| Compound | Method | Remark | Separation work [J/m²] |
|---|---|---|---|
| Fm-3m Cu(100) on I41/a ZrGeO4(001) | r2SCAN+rVV10 | this method failed a lab check: work of separation | 0.995 |